Simulation summary

formula & symmetry & case & functional & remark & result \\
\hline
ordered In₀.₂₅Ga₀.₇₅S & - & 2D form & r2SCAN & doubtful & IP 6.39 eV \\
ClIn & - & film, in (001) orientation,, approximately 9 Å thick, with Ag on the outermost In sites & PBEsol & - & calculated minimum direct band gap 1.994 eV \\
ordered Sc₀.₅Al₀.₅N & R3m, #160 & (112̄0) face, d_slab = 9.7 Å & HSEsol & - & IP 4.94 eV \\
CHf₅P₄ & I4/m, #87 & - & LAK & - & density of states within about 0.4 eV of the Fermi energy 0.320 states/eV per atom \\